PdNb2O6 in No. 15, T = 300 K by DFT-r2SCAN => median group speed of heat-carrying modes in the direction of poorest heat conduction 2.1 km/s, median phonon lifetime (heat-carrying modes, minimum-κ direction) 13 ps
CaMn3O(PO4)3 in No. 11, T = 600 K by r2SCAN+U => median speed of the phonons responsible for heat conduction along the easiest heat-flow direction 2.4 km/s, median relaxation time τ of the heat carriers in the direction of maximum thermal conductivity 0.48 ps
In5S5Br in No. 31, T = 300 K by DFT-r2SCAN => median speed of the phonons responsible for heat conduction along the easiest heat-flow direction 1.0 km/s, median relaxation time τ of the heat carriers in the direction of maximum thermal conductivity 2.0 ps
ordered WSe1.5S0.5 in No. 187, T = 600 K by r2SCAN+rVV10 => median speed of the phonons responsible for heat conduction along the easiest heat-flow direction 2.3 km/s, median relaxation time τ of the heat carriers in the direction of maximum thermal conductivity 29 ps
orthorhombic arsenic(V) oxide, T = 300 K by DFT-r2SCAN => median speed of the phonons responsible for heat conduction along the easiest heat-flow direction 2.6 km/s, median relaxation time τ of the heat carriers in the direction of maximum thermal conductivity 6.6 ps
Ta3S2 in No. 39, T = 300 K by DFT-r2SCAN => median speed of the phonons responsible for heat conduction along the easiest heat-flow direction 1.7 km/s, median relaxation time τ of the heat carriers in the direction of maximum thermal conductivity 34 ps
bismuth(III) selenide (Bi2Se3) in No. 11, T = 300 K by r2SCAN+rVV10 => median group speed of heat-carrying modes in the direction of poorest heat conduction 0.86 km/s, median phonon lifetime (heat-carrying modes, minimum-κ direction) 55 ps
CsRbCa2Bi2 in No. 99, T = 600 K by r2SCAN+rVV10 => median group speed of heat-carrying modes in the direction of poorest heat conduction 0.92 km/s, median phonon lifetime (heat-carrying modes, minimum-κ direction) 7.5 ps
Sn2TeAt2 in No. 166, T = 300 K by r2SCAN+rVV10 => median speed of the phonons responsible for heat conduction along the easiest heat-flow direction 0.98 km/s, median relaxation time τ of the heat carriers in the direction of maximum thermal conductivity 13 ps
Ge3SeS2 in No. 11, T = 300 K by r2SCAN+rVV10 => median speed of the phonons responsible for heat conduction along the easiest heat-flow direction 1.7 km/s, median relaxation time τ of the heat carriers in the direction of maximum thermal conductivity 4.7 ps
CrNbS5 in No. 11, T = 600 K by r2SCAN+rVV10 => median speed of the phonons responsible for heat conduction along the easiest heat-flow direction 2.3 km/s, median relaxation time τ of the heat carriers in the direction of maximum thermal conductivity 5.4 ps
lanthanum yttrium sulfide (LaYS3) in No. 62, T = 300 K by DFT-r2SCAN => median speed of the phonons responsible for heat conduction along the easiest heat-flow direction 2.3 km/s, median relaxation time τ of the heat carriers in the direction of maximum thermal conductivity 5.3 ps
orpiment (arsenic(III) sulfide) in No. 14, T = 300 K by r2SCAN+rVV10 => median speed of the phonons responsible for heat conduction along the easiest heat-flow direction 1.9 km/s, median relaxation time τ of the heat carriers in the direction of maximum thermal conductivity 11 ps
RhSbS4 in C2/m, at 300 K by r2SCAN+rVV10 => median group speed of heat-carrying modes in the direction of poorest heat conduction 1.5 km/s, median phonon lifetime (heat-carrying modes, minimum-κ direction) 87 ps
K2MnTe2 in No. 72, T = 300 K by r2SCAN+rVV10 => median speed of the phonons responsible for heat conduction along the easiest heat-flow direction 1.3 km/s, median relaxation time τ of the heat carriers in the direction of maximum thermal conductivity 9.2 ps
NaLiNb2Se4 in No. 164, T = 600 K by DFT-r2SCAN => median group speed of heat-carrying modes in the direction of poorest heat conduction 0.99 km/s, median phonon lifetime (heat-carrying modes, minimum-κ direction) 4.8 ps